Simulation summary

Formula	Symmetry	Method	Result
trigonal WTaSSe3	P3m1	r²SCAN+D3(BJ)	mass density 8.493 g/cm^3; mean NN distance 2.518 Å; lattice constant a 3.344 Å; unit-cell edge length c 12.80 Å; average Ta-site bond length (6 nearest neighbors) 2.520 Å
monoclinic Fe2RuNi	P2/m	GGA-PBEsol	mass density 9.849 g/cm^3; mean NN distance 2.523 Å; lattice constant a 4.384 Å; b-axis length 2.523 Å; unit-cell edge length c 4.395 Å; β angle of the conventional unit cell 109.7 deg
trigonal Nb2Si4C3Ge3	P3m1	GGA-PBEsol	mass density 4.674 g/cm^3; mean NN distance 2.117 Å; lattice constant a 3.647 Å; unit-cell edge length c 17.03 Å; Nb-site bond distance averaged over the first neighbor shell 2.123 Å
monoclinic TaTi3Zn2Si2	C2/m	GGA-PBEsol	mass density 7.285 g/cm^3; mean NN distance 2.722 Å